## bare Cu(111) slab, reaction SiMe2(C2H4CF3)(NMe2) → C7H15F3NSi* + H* (by C-H scission; SiMe2(C2H4CF3)(NMe2) = (dimethylamino)dimethyl(3,3,3-trifluoropropyl)silane), 0.88 nm² surface unit cell
r2SCAN+rVV10 results
remark: crowded by its periodic images
q_Bader of the reacting Cu atom at the transition state: 0.07 e
q_Bader of the reacting C atom at the transition state: 0.58 e
q_Bader of the reacting H atom at the transition state: -0.29 e